compound; system; method; remark; zero-point-corrected log10 of the reverse reaction rate in s⁻¹ at 125 °C; zero-point-corrected log10 of the reverse reaction rate in s⁻¹ at 400 °C
SiO₂/Si₀.₇₅Ge₀.₂₅(110) strained to Si; Si dangling bond (backed by three Si, a centre of the Pb family) near the interface, 0.9 Å into the Si0.75Ge0.25 from interface 1, total charge 0, reaction: Si• + H2S → Si-SH + H; r2SCAN+rVV10 + transition-state theory with a kT/h prefactor; "one path at one site in one model; the bonds that change differ from those named; the released atom ends up bonded, not free; the products have a lower arrangement; not checked against measurements"; 7.8; 10.1
O_3≡Si• defect near the interface of SiO₂ on the polar faces of 4H-SiC; 4.6 Å into the amorphous SiO2 from interface 1, the Si face, (0001), of 4H-SiC against SiO2, total charge 0, reaction: Si• + H2S → Si-SH + H; LC-ωPBE + transition-state theory with a kT/h prefactor; "one path at one site in one model; an end point may not be fully relaxed; not checked against measurements"; 10.4; 11.7
regular O atom near the interface of Al2O3 on cation-terminated In0.5Ga0.5As(001); 0.8 Å into the amorphous Al2O3 from interface 2, the lower cation-terminated (001) face of In0.5Ga0.5As against Al2O3, total charge +1, reaction: H in a bond of the channel → H on the interface's O; r2SCAN + transition-state theory with a kT/h prefactor; "one path at one site in one model; the bonds that change differ from those named; the products have a lower arrangement; not checked against measurements"; 4.3; 8.1